DFT results

* ordered In₀.₅Ga₀.₂₅Al₀.₂₅P [Cm], neutral antisite P on the Ga sublattice (site 1 of 2), pure-element reservoirs, 32-atom supercell: DFT-LDA (remark: doubtful: it includes the strain energy of another functional's geometry) defect formation energy 2.36 eV
* La₃Al₃N₂O₆ [Cm], neutral Al-site vacancy (4-fold site), pure-element reservoirs, 28-atom supercell: PBE+D3 (remark: doubtful: it includes the strain energy of another functional's geometry) defect formation energy 8.21 eV
* GaTe, neutral antisite Ga on the Te sublattice in a sheet, 36-atom host supercell, Te-rich regime: PET-OMat-S (machine-learned potential) defect formation energy 2.66 eV
* D019 MoRh₃ [P6₃/mmc], neutral Mo-site vacancy, 24-atom host supercell, Mo-rich regime: PET-MAD-S 1.6 (machine-learned potential) defect formation energy 2.68 eV